Calculations on WB₂S₄ [#166] with r2SCAN+rVV10 yield a K0 of 60 GPa. With r²SCAN, we obtain for ScIrSeS₂ [#62] a K0 of 109 GPa. Calculations on Y₃GeS₂ [#71] with r²SCAN yield a K0 of 85 GPa. Calculations on HgZnAs4 [P41] with r2SCAN+rVV10 yield a K0 of 58 GPa. With r²SCAN, we obtain for Mg₂₄Bi₈N₇ [#221] a K0 of 72 GPa. Calculations on LiBiTe₂ [#166] with r2SCAN+rVV10 yield a K0 of 34 GPa. Calculations on Sc3O4F [Cmcm] with r²SCAN yield a K0 of 134 GPa. With r²SCAN, we obtain for HfNbN₂ [#194] a K0 of 294 GPa. Calculations on Ba₃SrNiO₅ [#129] with r2SCAN+U yield a K0 of 88 GPa. Calculations on Tl₄Ni₃PdO₁₄ [#166] with r2SCAN+U yield a K0 of 202 GPa. Calculations on Lu₂CrTh₃O₁₂ [#67] with r²SCAN yield a K0 of 172 GPa. Calculations on Zr₂Be₂C₃ [#166] with r²SCAN yield a K0 of 221 GPa. Calculations on CuB₃SeS₃ [#12] with r²SCAN yield a K0 of 85 GPa. Calculations on AlSbO₄ [#35] with r²SCAN yield a K0 of 225 GPa. Calculations on Hf₂Ti₂N₅ [#63] with r²SCAN yield a K0 of 251 GPa. Calculations on CaFeF5 [P21/c] with r2SCAN+U yield a K0 of 56 GPa. Calculations on Y₂NiRh [#225] with GGA-PBEsol yield a K0 of 107 GPa. With r²SCAN, we obtain for Hf₂IrAl₃ [#11] a K0 of 132 GPa. With r²SCAN, we obtain for Ca₃GaO [#221] a K0 of 56 GPa. With r²SCAN, we obtain for Gd₂O₃ [#2] a K0 of 142 GPa. Experiment gives Gd2O3 (cubic C-type, Ia-3) a bulk modulus of 134 GPa (pressure derivative fixed at 4). With r2SCAN+U, we obtain for BiCrO₃ [#2] a K0 of 88 GPa. Calculations on Mg₁₃Se₇S₆ [#148] with GGA-PBEsol yield a K0 of 70 GPa. Calculations on AlVO₃ [#161] with r2SCAN+U yield a K0 of 233 GPa. With r²SCAN, we obtain for ScCo₂In [#225] a K0 of 101 GPa.